compound	space group	case	theory	result	measured
KCuCl2	-	film, in (11-20) orientation,, thickness ≈ 10 Å, indices referred to the ordered cell	HISS	computed smallest direct gap 5.483 eV	-
GaAlSb2(110)	No. 122	thickness t = 4.3 Å	HISS+SOC	computed smallest direct gap 2.176 eV	-
HgZn2S2Se(11-20)	No. 160	thickness t = 5.9 Å	r²SCAN+D3(BJ)	computed smallest direct gap 2.139 eV	-
RbKS(100)	No. 62	thickness t = 12.2 Å	N12-SX	computed smallest direct gap 2.094 eV	-
AsP5	No. 8	-	sX-LDA	computed smallest direct gap 0.546 eV; hole mass (harmonic mean over directions) 0.393 m_e	-
CdHfF6	-	film, in (001) orientation,, thickness ≈ 8 Å, Cl substituted for the outermost F	HSE12s	computed smallest direct gap 5.536 eV	-
Tl2ZrBr6	No. 148	two-dimensional structure, 2 ML	DFT (LDA)	computed smallest direct gap 2.582 eV	-
HfSnS4	No. 26	two-dimensional structure, 3 ML	HSE06+D3	computed smallest direct gap 1.940 eV	-
YHBrI	No. 160	two-dimensional structure, 2 ML	HSE06+D3	computed smallest direct gap 4.271 eV	-
AlB3As4	No. 160	-	hybrid DFT (HSE06)	computed smallest direct gap 1.627 eV	-
Mg2Cd3S5	Imm2	(100) surface, 8.1 Å film	DFT (r2SCAN)	computed smallest direct gap 2.758 eV	-
Mo3Re2S10	No. 8	two-dimensional structure, 1L nanosheet	r²SCAN+D3(BJ)	computed smallest direct gap 0.437 eV	-
InGaP2(010)	No. 8	thickness t = 6.0 Å	HISS	computed smallest direct gap 1.597 eV	bulk Ga0.5In0.5P (alloy, F-43m): band gap 1.92 eV (298 K, totally disordered alloy, near 1:1 Ga:In)
CaSb	R3m	-	HISS	computed smallest direct gap 0.231 eV	-
Ba2ThAg2Se5(010)	No. 12	thickness t = 8.7 Å	HISS	computed smallest direct gap 2.569 eV	-
Cd2ZnS3	No. 186	-	hybrid DFT (HSE06)	computed smallest direct gap 2.391 eV	-